Crystal & Space group & Theory & d_avg (I site to first-shell neighbours) [Å] \\
\hline
monoclinic C3IN & P2_1/m, monoclinic & HSE06+D3 & 1.970 \\